Compound  Space group  Case  Functional  WF [eV]
(1 0 0)-oriented tetragonal CsO₂ surface  I4/mmm  thickness t = 6.7 Å  r²SCAN  3.88